* VN(001)/P4mm-BaTiO3(001)/VN(001) capacitor under short-circuit boundary conditions, 16 cation planes thick, ending in TiO2 below and BaO above, rock-salt VN strained to fit the film, abrupt single-domain model, polarized away from the top interface: RPBE on r2SCAN+rVV10 geometries (remark: not checked against measurements; carriers spilled into the film in r2SCAN+rVV10, so barriers and fields reflect a pinned band edge, not the interface) electric field in the film perpendicular to the interfaces (positive in the polarisation direction) 1.1 MV/cm
* single F atom inserted into amorphous Ta2N, mean over cells, most stable site half filled in equilibrium with ideal F2 gas: RPBE on rescaled r2SCAN geometries (remark: not checked against measurements; a cell of the glass isn't fully settled; a most stable site has a host atom moved to another place, and a lower one may have been missed; a site's energy may be too low, if the glass itself settled; a learned potential made the glass) log₁₀(p/bar) of the gas at 25 °C -104.2, log₁₀(p/bar) of the gas at 100 °C -81.5, log₁₀(p/bar) of the gas at 400 °C -41.5
* non-crystalline In-Zn oxide of metal composition In:Zn = 1:2, In atom (bonded to 6 O; to 5 O without the defect; 3.86 Å from the defect) at interstitial H (charge -1; as a hydroxyl; nearest metals Zn at 2.5 Å, Zn at 2.5 Å, In at 2.7 Å, In at 2.9 Å and Zn at 3.0 Å): HSE06 on r2SCAN geometries (remark: such values missed their lab check, which had only other elements; a learned potential made the glass; it may ionize in a larger cell; metals trap two of the electrons, and in HSE06 such forms are almost never as stable as charge +1; includes a lasting rearrangement of the glass) QCC C_Q for In-115 97 MHz
* amorphous MgSiO3 network, one Ar atom: transition-state theory on r2SCAN+rVV10 (remark: not checked against measurements; a learned potential made the glass; uncertain by an order of magnitude or more; a real film may be far more permeable; in some cells a lower path may be missing, or one of the path's saddles is unconfirmed, so the barrier may be too low) dilute-gas permeability at 25 °C (log10 of the value in mol/(m s Pa), median of 5 cells) -72.2, dilute-gas permeability at 200 °C (log10 of the value in mol/(m s Pa), median of 5 cells) -50.8, dilute-gas permeability at 400 °C (log10 of the value in mol/(m s Pa), median of 5 cells) -39.9, dilute-gas permeability at 900 °C (log10 of the value in mol/(m s Pa), median of 5 cells) -29.0